Computed values

Compound, Space group, Method, Mean atomic volume [A^3/atom]
AuZn2Bi, "Cm, monoclinic", r2SCAN+rVV10, 20.1